CuPd$_2$Ca$_2$ (Immm); DFT (r2SCAN); formation energy -0.57 eV per atom
6H-barium ruthenate (P6$_3$/mmc); r2SCAN+DMFT at 600 K, paramagnetic, with an assumed rate for phonons; resistivity at 600 K by DMFT 274 μΩ cm
MoTaN (P4/nmm); DFT (r2SCAN); ratio of the second-greatest to the greatest of the three principal plasma energies 1; share of sunlight that a flat surface absorbs 43 %; transmittance of daylight through a film 10 nm thick 24 %; plasmonic quality −ε1/ε2 at 633 nm 0.00; reflectance at 633 nm 61 %; contrast of the reflectance between polarisations at 633 nm 14 points
Bi$_2$Au$_2$Ca$_3$ (Cmmm); r2SCAN+rVV10; calculated band gap 0.00 eV
KNaGeO3 (Pna21); DFT (r2SCAN); lattice thermal conductivity along a at 300 K by the Boltzmann equation in r2SCAN 1.57 W/(m K); lattice thermal conductivity along b at 300 K by the Boltzmann equation in r2SCAN 1.38 W/(m K); lattice thermal conductivity along c at 300 K by the Boltzmann equation in r2SCAN 1.66 W/(m K); free path beyond which half of the heat is carried at 300 K by the Boltzmann equation in r2SCAN 9.5 nm; mean lattice thermal conductivity with one isotope of each element at 300 K by the Boltzmann equation in r2SCAN 1.55 W/(m K); share of the heat-carrying phonons' scattering that is by four-phonon collisions at 300 K by the Boltzmann equation in r2SCAN 16.0 %
Sn$_3$SrO$_2$F$_{10}$ (C2/m); DFT (r2SCAN); formation energy -2.87 eV per atom
Hf$_7$Sr$_2$O$_{16}$ (R$\bar{3}$); the Bethe-Salpeter equation for an X-ray absorption spectrum (on r2SCAN's bands) (remark: at one of O's 4 sites); cross-section at the first peak of the O K edge by the Bethe-Salpeter equation 2.00 Mb
RhTaGe (Pnma); r2SCAN+rVV10; density 13.06 g/cm³; energy above competing phases -76 meV/atom; cohesive energy 6.68 eV/atom; states at Fermi level 0.17 per eV per atom
AuAsS (P21); r2SCAN+rVV10; calculated least direct gap 0.73 eV
Zn$_5$K$_2$As$_4$ (Cmcm); DFT (r2SCAN); formation energy -0.45 eV per atom
Al$_2$TeS$_2$ (I4$_1$md); Slack's formula on r2SCAN's elastic constants; lattice thermal conductivity at 300 K by Slack's formula 5.34 W/(m K)
CaSc2O4 (Fd-3m); Boltzmann equation in the hybrid HSE06; share of the lattice thermal conductivity that is tunnelling between modes at 300 K by the Boltzmann equation in HSE06 5.42 %; ratio of the best direction's lattice thermal conductivity to the worst's at 300 K by the Boltzmann equation in HSE06 1.00; lattice thermal conductivity in HSE06 at 300 K in the worst direction 14.18 W/(m K); mean width of the phonons, as a share of their frequency, at 300 K by the Boltzmann equation in HSE06 1.71 %; mean lattice thermal conductivity at 300 K by the Boltzmann equation in HSE06 14.18 W/(m K)
ZrSr$_7$N$_6$ (Pbcn); HSE06, with r2SCAN's spin-orbit correction; calculated band gap in the photodiode 1.95 eV
ZnSb2O6 (P42/mnm); DFT (r2SCAN); density 6.58 g/cm³; energy above competing phases -117 meV/atom; cohesive energy 4.19 eV/atom; vs experiment: density 6.75 g/cm³ (tetragonal, C4 type)
Ba$_6$YMnB$_6$O$_{18}$ (P$\bar{1}$); r2SCAN+U; formation energy -3.09 eV per atom
V$_3$Ca$_2$O$_8$ (C2/m); Boltzmann equation in r2SCAN+U+rVV10; share of the lattice thermal conductivity that is tunnelling between modes at 300 K by the Boltzmann equation in r2SCAN+U 8.69 %; mean width of the phonons, as a share of their frequency, at 300 K by the Boltzmann equation in r2SCAN+U 3.13 %